compound  case  method  remark  spacing of the (q/q−1) and (q+1/q) charge transition levels, U_eff = ε(q/q−1) − ε(q+1/q), at q = 0 [eV]
interstitial hydrogen close to the interface between Si₃N₄ and GaN(11̄00)  3.4 Å into the amorphous Si3N4 from interface 2, bonded to 1 N at charge +1, bonded to 1 Si at charge -1  TASK  one site in one model; the H stays a proton, with its electrons on the stack's own atoms; not converged with the cell's size; the same calculation in HSE06 missed its lab check  -2.12